With DFT (r2SCAN), we obtain for Y2Fe17N3 [P63/mmc] a mean Bader charge (Y) of 1.79 e, a mean Bader charge (Fe) of 0.06 e and a mean Bader charge (N) of -1.53 e. Calculations on Pt2SbAs [P3m1] with DFT (r2SCAN) yield a mean Bader charge (Pt) of -0.49 e, a mean Bader charge (Sb) of 0.76 e and a mean Bader charge (As) of 0.22 e. Calculations on VPd3Au2 [Cmmm] with DFT (r2SCAN) yield a mean Bader charge (V) of 1.21 e, a mean Bader charge (Pd) of -0.26 e and a mean Bader charge (Au) of -0.22 e. With DFT (r2SCAN), we obtain for Rh3PdGa4 [Pmmm] a mean Bader charge (Rh) of -0.66 e, a mean Bader charge (Pd) of -0.55 e and a mean Bader charge (Ga) of 0.63 e. Calculations on Ca2Ir2Al3 [C2/m] with DFT (r2SCAN) yield a mean Bader charge (Ca) of 1.37 e, a mean Bader charge (Ir) of -3.59 e and a mean Bader charge (Al) of 1.48 e. With DFT (r2SCAN), we obtain for Zn2P4O12·8H2O [P-1] a mean Bader charge (Zn) of 1.49 e, a mean Bader charge (H) of 0.63 e, a mean Bader charge (P) of 3.88 e and a mean Bader charge (O) of -1.43 e. Calculations on PrLuSe3 [Cmcm] with r2SCAN+rVV10 yield a mean Bader charge (Pr) of 1.89 e, a mean Bader charge (Lu) of 1.91 e and a mean Bader charge (Se) of -1.27 e. Calculations on CrPd14In [P4/mmm] with DFT (r2SCAN) yield a mean Bader charge (Cr) of 1.04 e, a mean Bader charge (Pd) of -0.14 e and a mean Bader charge (In) of 0.90 e. Calculations on CuNbSe2 [P63mc] with DFT (r2SCAN) yield a mean Bader charge (Cu) of 0.43 e, a mean Bader charge (Nb) of 1.33 e and a mean Bader charge (Se) of -0.88 e. With r2SCAN+rVV10, we obtain for Cs3Y3NpSe8 [R-3m] a mean Bader charge (Cs) of 0.79 e, a mean Bader charge (Y) of 1.97 e, a mean Bader charge (Np) of 1.92 e and a mean Bader charge (Se) of -1.28 e. With DFT (r2SCAN), we obtain for Na5Bi(P2O7)2 [P-1] a mean Bader charge (Na) of 0.90 e, a mean Bader charge (Bi) of 2.11 e, a mean Bader charge (P) of 3.86 e and a mean Bader charge (O) of -1.57 e. Calculations on GeBr2F10 [P21/c] with r2SCAN+rVV10 yield a mean Bader charge (Ge) of 2.79 e, a mean Bader charge (Br) of 1.63 e and a mean Bader charge (F) of -0.61 e. Calculations on C7H5ClN4 [P-1] with r2SCAN+rVV10 yield a mean Bader charge (C) of 0.38 e, a mean Bader charge (H) of 0.13 e, a mean Bader charge (N) of -0.76 e and a mean Bader charge (Cl) of -0.24 e. Calculations on SrSc2(SeO3)4 [P-1] with DFT (r2SCAN) yield a mean Bader charge (Sr) of 1.73 e, a mean Bader charge (Sc) of 2.17 e, a mean Bader charge (Se) of 2.09 e and a mean Bader charge (O) of -1.20 e. With DFT (r2SCAN), we obtain for YMnGa6 [P4/mmm] a mean Bader charge (Y) of 1.63 e, a mean Bader charge (Mn) of 0.30 e and a mean Bader charge (Ga) of -0.32 e. With r2SCAN+U, we obtain for Mn3OF5 [P-1] a mean Bader charge (Mn) of 1.75 e, a mean Bader charge (O) of -1.20 e and a mean Bader charge (F) of -0.81 e. With DFT (r2SCAN), we obtain for Sc6Ni16Ga7 [Fm-3m] a mean Bader charge (Sc) of 1.55 e, a mean Bader charge (Ni) of -0.58 e and a mean Bader charge (Ga) of -0.01 e. With r2SCAN+rVV10, we obtain for Sr6As3F [Cmc21] a mean Bader charge (Sr) of 1.31 e, a mean Bader charge (As) of -2.29 e and a mean Bader charge (F) of -0.96 e. Calculations on La2PdCuGe4 [Amm2] with DFT (r2SCAN) yield a mean Bader charge (La) of 1.54 e, a mean Bader charge (Pd) of -0.82 e, a mean Bader charge (Cu) of -0.30 e and a mean Bader charge (Ge) of -0.49 e. Calculations on MgRh4Zn5 [C2/m] with DFT (r2SCAN) yield a mean Bader charge (Mg) of 1.59 e, a mean Bader charge (Rh) of -0.75 e and a mean Bader charge (Zn) of 0.28 e. Calculations on Sc5Sn3Se [P63/mcm] with DFT (r2SCAN) yield a mean Bader charge (Sc) of 1.47 e, a mean Bader charge (Sn) of -1.97 e and a mean Bader charge (Se) of -1.44 e. With DFT (r2SCAN), we obtain for TaVNi14 [P4/mmm] a mean Bader charge (Ta) of 1.34 e, a mean Bader charge (V) of 1.18 e and a mean Bader charge (Ni) of -0.18 e. With DFT (r2SCAN), we obtain for MgRh5Zn6 [Immm] a mean Bader charge (Mg) of 1.60 e, a mean Bader charge (Rh) of -0.66 e and a mean Bader charge (Zn) of 0.28 e. Calculations on Nb10Si6B [P-31m] with DFT (r2SCAN) yield a mean Bader charge (Nb) of 0.92 e, a mean Bader charge (Si) of -1.28 e and a mean Bader charge (B) of -1.52 e.